Simulation summary

Q: What does DFT (r2SCAN) give for Li₂TaNbO₆ (R3, #146)?
A: The fixed-lattice dE_CBM/dT at 300 K is -0.46 meV/K, the zero-point renormalization of the conduction band minimum at fixed lattice parameters is -345 meV and the CBM renormalization at 300 K without thermal expansion is -423 meV.

Task: estimate the DFT (r2SCAN) result for CsMgAs (P4/nmm, #129).
Answer: temperature derivative of the valence band maximum energy at 300 K without thermal expansion 0.22 meV/K, zero-point shift ΔE_VBM without lattice expansion 49 meV and fixed-lattice ΔE_VBM(300 K) 92 meV

Q: What does DFT (r2SCAN) give for monoclinic Li₂SnO₃?
A: The fixed-lattice dE_CBM/dT at 300 K is -0.37 meV/K, the zero-point renormalization of the conduction band minimum at fixed lattice parameters is -232 meV and the CBM renormalization at 300 K without thermal expansion is -289 meV.

Task: estimate the DFT (r2SCAN) result for RbAuTe (Pmma, #51).
Answer: fixed-lattice dE_CBM/dT at 300 K -0.11 meV/K, zero-point renormalization of the conduction band minimum at fixed lattice parameters -19 meV and CBM renormalization at 300 K without thermal expansion -44 meV